Calculated properties

Within scalar-relativistic LDA, an isolated pair of neutral Ti and Ag atoms (lowest electronic state found, classical scattering by the repulsive part of the potential, by centre-of-mass energy) (remark: not checked against measurements) is found to have a momentum-transport cross section for collisions at 100 eV of 3.96 Å², a momentum-transport cross section for collisions at 300 eV of 2.47 Å², a momentum-transport cross section for collisions at 1000 eV of 1.37 Å² and a momentum-transport cross section for collisions at 3000 eV of 0.707 Å².